Within rSCAN, Sn₂InSbSe₅ [Cm] (remark: doubtful: it includes the strain energy of another functional's geometry) is found to have a formation energy referenced to the Cm phases of Sn₂Sb₂Se₅ and Sn₂In₂Se₅ of 3.028 meV atom⁻¹.